formula  symmetry  system  functional  result  expt.
orthorhombic ScTiB$_{4}$  No. 71  -  PET-OMat-S (machine-learned potential)  Debye characteristic temperature from elastic data 1158 K  Sc0.5Ti0.5B2 (alloy, P6/mmm): Debye temperature 1060 K (calorimetric)
(11$\bar{2}$0)-oriented rhombohedral Cd$_{3}$Zn$_{2}$S$_{3}$Se$_{2}$ surface  No. 160  4.0 Å thick layer  r2SCAN+D3(BJ)  calculated electronic band gap 2.62 eV  -
pyrite-type zinc diselenide  -  -  DFT-PBEsol  lattice constant a 6.233 Å  a = 6.29 Å (pyrite, synthesized under high pressure)
TaNbB4  Immm  -  DFT-PBE  V/N 9.3 A^3/atom  -